DFT results

## hexagonal TiZnAl (P6_3/mmc), +1% uniaxial strain along [1-100]
HSE06 hybrid DFT results
volume: 15 Å³/atom

## Lu4FeMg3 (P4/mmm), on the lattice of Lu4FeZn3
r2SCAN meta-GGA results
calculated band gap: 0.0 eV

## rhombohedral GeSb2Se2Te2 (R-3m)
r2SCAN meta-GGA results
lattice constant a: 4.155 Å
lattice constant c: 37.70 Å
density: 6.446 g/cm³
mean distance to the nearest neighbour: 2.893 Å

## orthorhombic Cd2STe (Pmc2_1)
r2SCAN meta-GGA results
bulk modulus: 49 GPa

## monoclinic ruthenium tetraoxide (C2/c), at 1 GPa
GW (G₀W₀@r2SCAN) results
calculated band gap: 5.3 eV

## orthorhombic Cd3In2Al (Cmmm), -2.4% biaxial strain in the (001) plane
PET-MAD-S 1.6 (machine-learned potential) results
volume: 23 Å³/atom

## monoclinic In2GaAlO6 (Cm), +0.5% biaxial strain in the (010) plane
mBJ results
remark: doubtful
hole mass (harmonic mean over directions): 4.022 m_e

## monoclinic Mg2Hf2SnO8 (C2/m)
SevenNet-0 (machine-learned potential) results
bulk modulus: 112 GPa

## rhombohedral RuAlO3 (R-3)
r2SCAN-L results
magnetic moment: 0.2 μB/atom

## tetragonal Ni6AgAu (P4/mmm), spins ferromagnetic
MN15-L results
magnetic moment: 0.5 μB/atom

## triclinic C14H18Br2At2N2 (P-1)
DFT-LDA results
remark: doubtful
hole mass (harmonic mean over directions): 3.454 m_e

## tetragonal Sc4ZrAu (P4/mmm)
r2SCAN+SOC results
volume: 23 Å³/atom

## orthorhombic Hf4Fe3Co (Pmmm)
DFT (PBEsol) results
magnetic moment: 0.1 μB/atom

## orthorhombic Mn5Co6Ga (Cmmm)
DFT (PBEsol) results
lowest optical phonon at the zone centre (negative if imaginary): 129.6 cm⁻¹

## V2AgTe4 (P3m1)
PBEsol+DMFT results
largest lasting moment of a d shell in the paramagnet: 1.071 μB
largest instantaneous moment of a d shell: 2.216 μB
mass enhancement of the quasiparticles: 2.322

## Ba2CoPO6 (Fm-3m), spins ferromagnetic
r2SCAN meta-GGA results
magnetic moment: 0.4 μB/atom

## Y4Au3Zn (P4/mmm), -3% biaxial strain in the (001) plane
r2SCAN+SOC results
volume: 22 Å³/atom

## Mg3ZnPb2S4Se2 (P1), on the lattice of Mg3ZnCd2S4Se2
AM05 results
calculated smallest direct gap: 2.225 eV

## C46H26Br6N8O12 (P-1), at 1 GPa
rVV10 results
volume: 11 Å³/atom

## trigonal MgIn2S3 (P-3m1)
PET-OMat-S (machine-learned potential) results
elastic constant C44: 25.00 GPa
Poisson's ratio (Hill average): 0.302
longitudinal speed of sound in a polycrystal: 4.583 km/s
transverse speed of sound in a polycrystal: 2.439 km/s
elastic Debye temperature: 292.7 K

## monoclinic C4H7I2NTe2 (Cc)
HSE06 hybrid DFT results
calculated smallest direct gap: 2.789 eV
hole mass (harmonic mean over directions): 3.466 m_e

## Ba3SrW2O6F8 (P1)
DFT (PBEsol) results
calculated smallest direct gap: 3.793 eV

## trigonal IrCo5Ni4 (P3m1)
r2SCAN meta-GGA results
formation energy: 0.0 eV/atom

## hexagonal HfTiP (P-62m), +0.5% uniaxial strain along [11-20]
r2SCAN meta-GGA results
volume: 16 Å³/atom